Crystal; Space group; Case; Theory; Result
Hf2LaNaO6; P4/mmm, no. 123; -; r²SCAN; "calculated density 7.552 g/cc; mean nearest-neighbour (NN) spacing 2.192 Å; cell length a 4.052 Å; c 8.233 Å; Hf-site bond length averaged over the 6 nearest neighbours 2.050 Å"
SnTi2Zn2O8; C2/m, no. 12; -; HSE; "calculated density 5.190 g/cc; mean nearest-neighbour (NN) spacing 1.931 Å; cell length a 10.37 Å; length of lattice vector b 6.073 Å; c 5.216 Å; lattice angle β of the conventional cell 112.8 degrees"
Al4BAs3Sb2; Cm, no. 8; -; r²SCAN; "calculated density 4.205 g/cc; mean nearest-neighbour (NN) spacing 2.361 Å; cell length a 13.39 Å; length of lattice vector b 4.011 Å; c 9.878 Å; lattice angle β of the conventional cell 119.1 degrees"
Ti2TlN; R3m; -; r²SCAN; "calculated density 8.835 g/cc; mean nearest-neighbour (NN) spacing 2.324 Å; cell length a 3.128 Å; c 20.91 Å; Tl-site bond length averaged over the 12 nearest neighbours 3.069 Å"
Nb2SrBaO6; Fm-3m, no. 225; -; r²SCAN; "calculated density 6.242 g/cc; mean nearest-neighbour (NN) spacing 2.203 Å; cell length a 8.139 Å; Nb-site bond length averaged over the 6 nearest neighbours 2.035 Å"
Co2NbSi; Fm-3m, no. 225; -; r²SCAN; "calculated density 7.903 g/cc; mean nearest-neighbour (NN) spacing 2.535 Å; cell length a 5.855 Å; Si-site bond length averaged over the 8 nearest neighbours 2.535 Å"
Ni4RhSc5; P4/mmm, no. 123; -; r²SCAN; "calculated density 5.894 g/cc; mean nearest-neighbour (NN) spacing 2.735 Å; cell length a 3.164 Å; c 15.83 Å; Ni-site bond length averaged over the 8 nearest neighbours 2.734 Å"
Pb2STe; R3m, no. 160; ordered R3m structure with 38% unlike-atom pairs; HSE; "calculated density 7.871 g/cc; mean nearest-neighbour (NN) spacing 3.079 Å; cell length a 4.407 Å; c 86.42 Å"
Co2NbTaSi4; P-4m2, no. 115; -; r²SCAN; "calculated density 7.935 g/cc; mean nearest-neighbour (NN) spacing 2.535 Å; cell length a 3.582 Å; c 8.222 Å; Si-site bond length averaged over the 12 nearest neighbours 2.663 Å"
Al2Au5Y; I4/mmm, no. 139; -; r²SCAN; "calculated density 13.01 g/cc; mean nearest-neighbour (NN) spacing 2.783 Å; cell length a 4.469 Å; c 14.42 Å; average distance from the Au site to the atoms in its nearest-neighbour shell 2.999 Å"
K2Li4Ac2BiSb3; Cm; -; HSE; "calculated density 5.097 g/cc; mean nearest-neighbour (NN) spacing 3.028 Å; cell length a 20.12 Å; length of lattice vector b 4.830 Å; c 8.361 Å; lattice angle β of the conventional cell 114.5 degrees"
PtOsBaO6; P-31c, no. 163; -; r²SCAN; "calculated density 7.448 g/cc; mean nearest-neighbour (NN) spacing 2.032 Å; cell length a 5.313 Å; c 11.29 Å; Os-site bond length averaged over the 6 nearest neighbours 1.943 Å"